Calculated properties

With r²SCAN+SOC, we obtain for a (101) slab of Sr5Au4Ge (P4/mmm) (11.0 Å film) (remark: doubtful) a density of states within about 0.2 eV of the Fermi level of 0.605 states/eV per atom.